Simulation summary

Formula & Symmetry & Method & Result \\
\hline
monoclinic BaLaN4 & C2, monoclinic & DFT-r2SCAN & calculated band gap 0.00 eV \\
monoclinic Tl3La2YSe6 & C2/m, monoclinic & r2SCAN+rVV10 & mean Bader charge (Tl) 0.56 e; mean Bader charge (La) 1.83 e; mean Bader charge (Y) 1.95 e; mean Bader charge (Se) -1.22 e \\
Ba7SiO4(BO3)3Br & P63mc & DFT-r2SCAN & electron density of states mass 2.5 m_e; effective density of conduction states at 300 K 9.9e+19 per cm³; distance to the next conduction band 0.00 eV; hole mass 12 m_e; hole density of states mass 14 m_e; effective density of valence states at 300 K 1.3e+21 per cm³ \\
tetragonal Ti4MoPd & P4/mmm, tetragonal & DFT-r2SCAN & plasma frequency 4.07 eV; rms Fermi velocity 3.04 ×10⁵ m/s; resistivity times mean free path 9.48 ×10⁻¹⁶ Ω m²; lowest plasma frequency 2.77 eV; highest plasma frequency 4.58 eV; resistivity times mean free path along best axis 7.52 ×10⁻¹⁶ Ω m² \\
Cs3NpF6 & C2/m & DFT-HSE06 & calculated band gap 2.25 eV \\
Cs2LiSbCl6 & Fm-3m & r2SCAN+rVV10 shifted to the HSE06 gap & onset of direct absorption at 10 per μm 4.18 eV; direct absorption at 589 nm 0.00 per μm; efficiency of an ideal solar cell 0.5 μm thick by direct absorption 0.0 % \\
tetragonal Mn2Co5SnB2 & P4/mbm, tetragonal & DFT-r2SCAN & nearest neighbours (Co–B) 2.01 Å; nearest neighbours (Mn–B) 2.51 Å; nearest neighbours (Co–Sn) 2.52 Å \\
alpha-BiBr & - & r2SCAN+rVV10 & hole mass (at 2° from a) 0.32 m_e; hole mass (along b) 0.75 m_e; hole mass (at 2° from the normal to the ab plane) 2.6 m_e \\
rhombohedral Ca4RhO6 & R-3c, rhombohedral & DFT-r2SCAN & log moment slope with log volume 0.11; hydrostatic bulk modulus 119 GPa \\
CaB3O4(OH)3·H2O & P21/c & r2SCAN + spin-orbit coupling & valence spin splitting 0.00 meV; valence spin splitting coefficient α 0.00 eV Å; conduction spin splitting 0.00 meV; conduction spin splitting coefficient α 0.00 eV Å \\
tetragonal WNi2Rh & I-4m2, tetragonal & DFT-r2SCAN & energy of formation -0.13 eV per atom \\
hexagonal Mn2NiN & P6_3/mmc, hexagonal & DFT-r2SCAN & colour CIELAB (L*) 78; colour CIELAB (a*) 2; colour CIELAB (b*) 4; colour CIELAB (C*) 5 \\
monoclinic Eu2YbNbO6 & P2_1/c, monoclinic & DFT-HSE06 & calculated least direct gap 1.20 eV \\
monoclinic ordered LiTlSe1.5S0.5 & C2, monoclinic & r2SCAN+rVV10 & calculated least direct gap with spin-orbit coupling 1.15 eV \\
cubic RhPdAgSn & F-43m, cubic & DFT-r2SCAN & volume 16.3 Å³ per atom \\
triclinic SrVO3 & P-1, triclinic & r2SCAN+U & energy above hull 80 meV/atom; density 4.29 g/cm³ \\
orthorhombic Sr6Zn5In & Cmmm, orthorhombic & DFT-r2SCAN & volume 30.1 Å³ per atom \\
Sr2NiIr3Ge4 & P-4m2 & DFT-r2SCAN & electrons per atom (filled shells, Ge 4p) 2.9; band centre from the Fermi level (filled shells, Ge 4p) -3.77 eV \\
LaAgIn & P-6m2 & DFT-r2SCAN & volume 26.6 Å³ per atom \\
V2Se3 & C2/c & DFT-r2SCAN & calculated band gap 0.00 eV \\
ZrTi2Ni2Pd2As4 & Pm & DFT-r2SCAN & elastic constant (C11) 200 GPa; elastic constant (C12) 103 GPa; elastic constant (C13) 92.5 GPa; elastic constant (C22) 217 GPa; elastic constant (C23) 113 GPa; elastic constant (C33) 250 GPa \\
tetragonal MgZr2Ni2 & P4/mbm, tetragonal & DFT-r2SCAN & interband ε2 (3 eV) 17; interband ε2 (5 eV) 7.0 \\
trigonal Ta6CN2 & P-31m, trigonal & DFT-r2SCAN & reflectance (450 nm) 50 %; reflectance (550 nm) 53 %; reflectance (633 nm) 52 %; reflectance (650 nm) 52 % \\
orthorhombic (NH4)4(CO3)(HCO3)2·H2O & Fmm2, orthorhombic & r2SCAN+rVV10 & mean Bader basin volume (C) 3.4 Å³; mean Bader basin volume (H) 2.2 Å³; mean Bader basin volume (O) 16.4 Å³; mean Bader basin volume (N) 15.2 Å³ \\
C16H15NO & P1 & r2SCAN+rVV10 & hole mass (along a) 1.4 m_e \\
monoclinic Tl2InPuCl6 & P2_1/c, monoclinic & r2SCAN+U & net moment 0.50 μB per atom \\
C20H20I3N4O2Re & P-1 & r2SCAN+rVV10 & volume 12.5 Å³ per atom \\
tetragonal Y5Cu2Sb & I4/mcm, tetragonal & DFT-r2SCAN & field gradient Vzz (Cu) 2.40 ×10²¹ V/m²; field gradient's asymmetry (Cu) 0.29; quadrupole coupling size (Cu) 12.8 MHz; highest NQR line (Cu) 6.48 MHz; field gradient Vzz (Sb) -3.15 ×10²¹ V/m²; field gradient's asymmetry (Sb) 0.00 \\
monoclinic Cs3BiF & P2_1/c, monoclinic & r2SCAN+rVV10 & energy of formation -1.44 eV per atom \\
rhombohedral K2LiAsBr6 & R-3, rhombohedral & DFT-HSE06 & calculated least direct gap 3.56 eV; calculated band gap with spin-orbit coupling 3.25 eV \\
monoclinic Rb2LaYTe4 & P2/m, monoclinic & DFT-r2SCAN & r2SCAN gap without the coupling 1.79 eV \\
tetragonal Cs2CuHgBr6 & I4/mmm, tetragonal & r2SCAN+rVV10 & electron mass (in the ab plane) 2.6 m_e; electron mass (along c) 2.6 m_e \\